Formula  Symmetry  System  Functional  Remark  Result
CsTiTe2  C2/c  -  r²SCAN  doubtful  hole mass (harmonic mean over directions) 4.426 m_e
InAlGaAs2Sb  P1  -  HSEsol  -  hole mass (harmonic mean over directions) 0.154 m_e; energy of mixing from InAl2As2Sb and InGa2As2Sb in the Cm structure 1.635 meV/atom
CdZn4Te5  Cm  -  vdW-DF-cx  -  hole mass (harmonic mean over directions) 0.204 m_e
Al4InGaSe6  Cm  -  r2SCAN+D3(BJ)  -  hole mass (harmonic mean over directions) 0.430 m_e; energy of mixing from In5GaSe6 and Al5GaSe6 in the Cm structure -5.101 meV/atom
Ag4Hg2SeSI4  Cm  -  HSE06  -  hole mass (harmonic mean over directions) 2.061 m_e
trigonal As2Se3  P-3m1, no. 164  -  LDA (VWN)  -  hole mass (harmonic mean over directions) 0.416 m_e
orthorhombic CdNb2O6 (cadmium niobium oxide)  Amm2, no. 38  -  r²SCAN  doubtful  hole mass (harmonic mean over directions) 2.695 m_e
ScSeCl  Pmmn  sheet, 1 layer  LDA  -  hole mass (harmonic mean over directions) 0.325 m_e
orthorhombic AuAlS2 (gold aluminum sulfide)  Ibam, no. 72  -  rev-vdW-DF2  -  hole mass (harmonic mean over directions) 0.288 m_e; shear modulus (Hill average) 17.04 GPa; Young's modulus (Hill average) 42.86 GPa; Poisson's ratio (Hill average) 0.258
tetragonal MnAlSi (manganese aluminum silicide)  I4mm, no. 107  -  rVV10  doubtful  hole mass (harmonic mean over directions) 1.095 m_e
hexagonal Na3Sr3AsPSb  P-6, no. 174  -  r²SCAN  -  hole mass (harmonic mean over directions) 0.405 m_e; energy of mixing from Na3Sr3P2Sb and Na3Sr3As2Sb in the P-62m structure 0.715 meV/atom
tetragonal AuInTe2 (gold indium telluride)  I-42m, no. 121  -  optPBE-vdW  -  hole mass (harmonic mean over directions) 0.440 m_e
rhombohedral K2PbW2O8 (potassium lead tungsten oxide)  R-3m, no. 166  -  GAM  -  hole mass (harmonic mean over directions) 1.469 m_e
orthorhombic SrYAgSSe2  Cmcm, no. 63  -  MS1  -  hole mass (harmonic mean over directions) 0.549 m_e
ZnCdSi2As4  I-4  -  LDA  -  hole mass (harmonic mean over directions) 0.164 m_e; energy of mixing from ZnSiAs2 and CdSiAs2 in the I-42d structure 8.579 meV/atom
monoclinic InGaS2 (indium gallium sulfide)  C2/c, no. 15  -  PBEsol  -  hole mass (harmonic mean over directions) 0.466 m_e; shear modulus (Hill average) 10.95 GPa; Young's modulus (Hill average) 28.35 GPa; Poisson's ratio (Hill average) 0.295; longitudinal speed of sound in a polycrystal 2.913 km/s